Calculations on SrCaAl4Si4 in P2/m with revTPSS (remark: doubtful) yield a mean density of states in a window of roughly ±0.2 eV centred on EF of 0.113 states/eV per atom. Calculations on ordered Sn₀.₇₅Ge₀.₂₅ in P4̄m2 (-2.4% (001) biaxial strain) with PBE yield a mean density of states in a window of roughly ±0.2 eV centred on EF of 0.091 states/eV per atom, a strain energy per atom of 8.215 meV atom⁻¹ and an average in-plane normal stress (+ tensile, − compressive) of -1.680 GPa. With optB88-vdW, we obtain for ordered Hf₀.₅Ti₀.₅Si in Pmc2₁ (+2.4% [100] uniaxial strain, lateral dimensions fixed) a mean density of states in a window of roughly ±0.2 eV centred on EF of 0.270 states/eV per atom. Calculations on rock-salt TaC in Fm-3m with r2SCAN yield a mean density of states in a window of roughly ±0.2 eV centred on EF of 0.306 states/eV per atom and an average Fermi velocity of 9.928 10⁵ m/s. Calculations on the Co-Ag-Cu compound Co₂AgCu₂ in R3̄m with LDA yield a mean density of states in a window of roughly ±0.2 eV centred on EF of 0.612 states/eV per atom, a spin polarization near the Fermi level of -47.11 % and a maximum local spin moment of 1.642 Bohr magnetons. With PBE, we obtain for Zr2NbCN2 in I4mm a mean density of states in a window of roughly ±0.2 eV centred on EF of 0.305 states/eV per atom. With RPBE, we obtain for Hf2Pd in I4/mmm (on the lattice of Hf2Cu) a mean density of states in a window of roughly ±0.2 eV centred on EF of 0.758 states/eV per atom and an average Fermi velocity of 3.831 10⁵ m/s. With PBEsol, we obtain for GaYS₂H₂ in Pmm2 (same cell size and shape as YGaSe₂H₂) a mean density of states in a window of roughly ±0.2 eV centred on EF of 0.419 states/eV per atom. Calculations on InTe in Fm-3m with PBEsol+SOC yield a mean density of states in a window of roughly ±0.2 eV centred on EF of 0.504 states/eV per atom and an average Fermi velocity of 9.197 10⁵ m/s. With LDA+SOC, we obtain for ordered Ga₀.₅Al₀.₅ in R3̄m (-2% (0001) biaxial strain) a mean density of states in a window of roughly ±0.2 eV centred on EF of 0.405 states/eV per atom. Calculations on cerium oxide (CeO) in Fm3̄m with MS2 (remark: doubtful) yield a mean density of states in a window of roughly ±0.2 eV centred on EF of 1.124 states/eV per atom. With GFN1-xTB (tight binding), we obtain for Si₃C in R3m (uniaxial strain ε = -4.5% along [11̄00]) a mean density of states in a window of roughly ±0.2 eV centred on EF of 0.152 states/eV per atom, an average Fermi velocity of 4.083 10⁵ m/s, a strain energy per atom of 17.08 meV atom⁻¹ and an applied uniaxial stress (σ > 0 for tension) of -7.307 GPa.